Computed values

hydroxyl-covered monoclinic HfO₂(1̄11) with OH densities of 2.3 nm⁻² (terminal) and 2.3 nm⁻² (bridging), O atom (bonded to H and C; donating an H bond to O) of intact adsorbed EtCOOH, 0.76 nm⁻² coverage; r²SCAN+rVV10 (remark: at best metastable, as a reacted form is lower); bonded O–H distance 1.09 Å; bonded O–C distance 1.28 Å; hydrogen-bond distance from the donated H to the O acceptor 1.36 Å; z − z(top heavy atom of the adsorbate-free surface) 1.8 Å
threefold-coordinated Ge with a dangling bond, bonded to two Ge and one Si, near the interface of SiO₂ on strain-relaxed Si₀.₂₅Ge₀.₇₅(001), 0.5 Å into the Si0.25Ge0.75 from interface 2, total charge +1, reaction: Ge-H + H in a bond of the channel → bare Ge + H2; r²SCAN (remark: one path at one site in one model; the reactants have a lower arrangement; only H's modes are counted; the same calculation in HSE06 missed its lab check); change in forward barrier height due to zero-point energy, for hydrogen -0.062 eV; ZPE correction to E_a,fwd with D in place of H -0.044 eV; zero-point shift of the backward barrier, protium -0.004 eV; ΔZPE of the reverse barrier with deuterium -0.003 eV; reaction ZPE change, products minus reactants, with ¹H -0.058 eV; reaction-energy shift from zero-point motion for ²H -0.041 eV
bare (111) face of iridium, reaction MoOCl4 → MoOCl3* + Cl*, 1.02 nm² surface unit cell; r²SCAN+rVV10 (remark: this method missed its lab check on barriers; other bonds change too); transition-state level, with the zero of energy at the separated reactants -3.28 eV
amorphous InGaZnO4, Ga atom (bonded to 4 O; 3.42 Å from the defect) at an O vacancy holding one H (charge +1; as H on metal; the missing O was bonded to 1 Ga and 2 Zn; nearest metals Zn at 1.9 Å, Zn at 2.1 Å, Ga at 2.1 Å, Zn at 2.8 Å and In at 3.3 Å); r²SCAN (remark: not checked against measurements; a learned potential made the glass; includes a lasting rearrangement of the glass; without the cell's charged background, about 0.2 eV higher per unit of positive charge; with the core hole its sign may differ); Ga 1s BE shift (initial state only) vs. mean Ga BE of the defect-free film 0.19 eV; initial-state chemical shift of the Ga 1s XPS binding energy from the same atom's defect-free value 0.36 eV
amorphous In-Ga-Zn oxide (In:Ga:Zn = 1:1:2), O atom (neighbours Ga at 1.84 Å (which has 4 O), Zn at 2.06 Å (5 O), Zn at 2.08 Å (5 O), Zn at 2.15 Å (4 O)), defect-free, quenched sample 3, 1 eV broadening, energy scale calibrated to ZnO's measured peak; LAK with a full core hole on r²SCAN geometries (remark: not checked against measurements; a learned potential made the glass); O K-edge σ_abs at peak 1 of 2 1.13 Mb; O K-edge XAS peak cross-section (peak 2 of 2) 0.63 Mb
3C-SiC in No. 216, interstitial B, in the lowest-energy configuration along its migration path; HSE (remark: not checked against measurements); relaxation volume (charge state +3, electron reservoir at the VBM) 1.3 Å^3; relaxation volume of the defect with charge +3, electron chemical potential at the CBM 0.1 Å^3
polar orthorhombic (Pca21) Hf0.5Zr0.5O2 with Ce on 6.25% of the cation sites, (111) film at +2% biaxial strain, one quasi-random Hf15Zr15Ce2O64 cell, uniform polarization reversal with oxygen crossing the cation planes, through Pbcm; r²SCAN+rVV10; volume per cation at the transition state 34.16 Å^3; calculated VBM–CBM gap (at the transition state) 2.28 eV
the reaction CH2C(O)CHC(C)O* → CH2C(O)CHCO* + C* on Ru(10-11); rev-vdW-DF2 (remark: not checked against measurements); energy change of the surface reaction, each species adsorbed on its own -0.92 eV
rutile MgF2 in P42/mnm, interstitial Si; G₀W₀@r²SCAN + r²SCAN relaxation energies (remark: a lower state may be missing; an unsure finite-size correction; the host's gap may be too narrow; the guest may have taken a host atom's site; not converged with the cell's size; not checked against measurements); charge-state transition level (2+/4+) referenced to the VBM 6.27 eV; charge-state transition level (+/2+) referenced to the VBM 8.74 eV
asymmetric 53° grain boundary (-3 -15 1)/(-1 -15 3) in C49 ZrSi2; LAK + Landauer transport (remark: the same calculation in r2SCAN missed its lab check on pure metals' clean boundaries; a lower structure may exist); resistance-area product 5.52 fΩ m²; average probability that an electron coming from the (3̄ 1̄5 1) grain is reflected 60.0 %; average probability that an electron coming from the (1̄ 1̄5 3) grain is reflected 61.8 %; Landauer conductance divided by cross-sectional area 0.1105 ×10¹⁵ S/m²
regular Si-Si bond with added 2 H near the interface of Si4O5N2 on Si(001), d_int = 1.0 Å (in Si, from interface #1); HISS (remark: one site in one model; shallow levels aren't counted); thermodynamically stable charge state with the Fermi level at the Si valence band maximum 2 e; thermodynamically stable charge state for E_F at the Si CBM 0.00 e
amorphous In-Ga-Zn oxide (In:Ga:Zn = 2:1:2), O atom (bonded to 1 In, 1 Ga and 1 Zn; 3.66 Å from the defect) at an O vacancy (charge +2; the missing O was bonded to 2 In and 2 Zn; nearest metals In at 2.4 Å, Zn at 2.7 Å, In at 2.8 Å, Zn at 3.2 Å and In at 3.6 Å); r²SCAN (remark: not checked against measurements; a learned potential made the glass; includes a lasting rearrangement of the glass; without the cell's charged background, about 0.2 eV higher per unit of positive charge; with the core hole its sign may differ); O 1s BE shift (initial state only) vs. mean O BE of the defect-free film -0.21 eV; initial-state chemical shift of the O 1s XPS binding energy from the same atom's defect-free value -0.02 eV
interstitial H near the interface of SiO2 on Si(001) (model 2), 0.4 Å into the Si from interface 2, bonded to 2 Si at charge +1, bonded to 1 Si at charge -1; HSE (remark: one site in one model; its depth differs with its charge; this method missed its lab check); defect effective U parameter centered on charge state 0 -0.15 eV
dipolar dissociation (DD) channel e⁻ + ReO₃H → [ReO₃]⁻ + H⁺ + e⁻ (gas phase); B2GP-PLYP-D3(BJ)//ωB97X-D3(BJ) (remark: not checked against measurements); 0 K thermochemical limit for the reaction 13.67 eV
amorphous InGaZnO_x (In/Ga/Zn molar ratio 5/1/3), In atom (bonded to 6 O at 2.13 to 2.27 Å) (the higher in coupling of 2 such), defect-free quenched configuration #2; LAK on r²SCAN geometries (remark: such values missed their lab check, which had only other elements; a learned potential made the glass); C_Q(¹¹⁵In) 123 MHz
amorphous InGaZnO_x (In/Ga/Zn molar ratio 1/1/4), O atom (neighbours Ga at 1.84 Å (which has 3 O), Ga at 1.89 Å (4 O), In at 2.14 Å (2 O); 3.08 Å from the defect) at an O vacancy holding one H (charge -1; as H on metal; the missing O was bonded to 1 Ga and 2 Zn; nearest metals Ga at 1.9 Å, Zn at 2.0 Å, Zn at 2.5 Å, Zn at 3.5 Å and Zn at 3.6 Å); r²SCAN ΔSCF (remark: not checked against measurements; a learned potential made the glass; metals trap two of the electrons, and in HSE06 such forms are almost never as stable as charge +1; includes a lasting rearrangement of the glass; without the cell's charged background, about 0.2 eV higher per unit of positive charge); O 1s binding energy relative to the average for oxygen in the defect-free film 0.37 eV
gaseous BMe2(SiCl3)⁺, doublet, cation of: dimethyl(trichlorosilyl)borane; ωB97X-D3(BJ); central atom–ligand distance d(B–C) 1.521 Å; B-Si internuclear distance 2.470 Å; angle between two B–C bonds 148 °; C–B–Si interatomic angle 106 °
wurtzite GaN, complex formed by O replacing N and a Ga vacancy, charge +1, spin 3/2, about Cs symmetry, nucleus: Ga with 4 N at 1.93 to 1.94 Å, 1.93 Å from the atom with the most spin, mean of 2 alike, the higher in isotropic coupling's size of 2 such; PBEsol on HSE06 geometries (remark: a state with opposed spins is lower; the ground state is unsure; the isotropic part lacks core polarization); ⁶⁹Ga isotropic hyperfine coupling -31.1 MHz; dipolar hyperfine coupling T(⁶⁹Ga) (A∥ = A_iso + 2T) -0.77 MHz
hydroxylated monoclinic ZrO₂(1̄11) with 4.5 bridging OH nm⁻², tricarbonyl(trimethylenemethane)ruthenium adsorbed on a full inhibitor layer of trimethoxy(propyl)silane (bound by Si(nPr)(OMe)3 + H* → SiC5H13O2* + CH4O; 2.3 per nm²), less one molecule per cell,, 1.33 nm² supercell, gas pressure 10 Pa; transition-state theory on optB88-vdW//r²SCAN+rVV10 (remark: not checked against measurements; with estimated vibrations); log10 of the equilibrium fractional coverage of the molecular (non-dissociated) precursor state at 250 °C, ignoring its reactions -1.3
hafnon (HfSiO₄), Hf vacancy, charge +1, spin 1/2, about C1 symmetry, nucleus: Si with 4 O at 1.60 to 1.70 Å, 1.7 Å from the atom with the most spin; PBEsol on HSE06 geometries (remark: the state is in doubt); ∫(ρ↑ − ρ↓) dV over the atom's Voronoi cell -0.006 electrons
an isolated pair of neutral N and Mo atoms, lowest electronic state found, head-on collision, by centre-of-mass energy; scalar-relativistic Hartree-Fock (remark: not checked against measurements); distance of closest approach r_0 at E = 1 eV 1.453 Å; distance of closest approach r_0 at E = 3 eV 1.348 Å; distance of closest approach r_0 at E = 10 eV 1.196 Å; distance of closest approach r_0 at E = 30 eV 1.026 Å; distance of closest approach r_0 at E = 100 eV 0.824 Å; distance of closest approach r_0 at E = 300 eV 0.630 Å
LiPtGa₂ in No. 225; r²SCAN (remark: not checked against measurements); G/A (ballistic) across (001) 0.683 ×10¹⁵ S/m²; G/A (ballistic) across (110) 0.669 ×10¹⁵ S/m²; G/A (ballistic) across (111) 0.697 ×10¹⁵ S/m²; direction-averaged specific Sharvin conductance 0.683 ×10¹⁵ S/m²
4H-SiC with SiO₂ films on its polar faces, C vacancy with 3 N in place of 3 Si beside it (charge -3; 3.8 Å into the 4H-SiC from the interface at the Si face (0001) of 4H-SiC; nearest its centre are N at 0.9 Å, C at 2.0 Å and Si at 2.0 Å) in a stack; PBEsol on HSE06 geometries (remark: atoms' shifts narrowly missed their lab check; one small model of the interface; includes a wider rearrangement of the stack; atoms move off their sites); initial-state C 1s BE with the defect minus that without it, for one atom 2.0 Å from the defect center 2.24 eV; initial-state Si 2p BE with the defect minus that without it, for one atom 2.0 Å from the defect center -1.04 eV; initial-state C 1s BE with the defect minus that without it, for one atom 2.9 Å from the defect center -0.26 eV; initial-state contribution to the defect-induced C 1s binding-energy shift ΔE_B of an individual atom 3.1 Å from the defect center (algebraically lower of 2 distinct shifts at that distance) -0.05 eV; defect-induced C 1s core-level binding energy shift (initial-state approximation, single atom at 3.1 Å from the defect centre, higher-valued of 2 groups there) 0.28 eV; initial-state C 1s BE with the defect minus that without it, for one atom 3.2 Å from the defect center -0.25 eV
Ga₂O₃ in the amorphous state, O atom (bonded to 3 Ga; 3.96 Å from the defect) at an O vacancy holding two H (charge +2; as one H on metal and a hydroxyl; the missing O was bonded to 4 Ga; nearest metals Ga at 1.8 Å, Ga at 2.1 Å, Ga at 2.2 Å, Ga at 2.4 Å and Ga at 3.3 Å); r²SCAN (remark: such values missed their lab check; a learned potential made the glass); ¹⁷O QCC (C_Q) 5.13 MHz; asymmetry parameter η of the electric field gradient tensor 0.29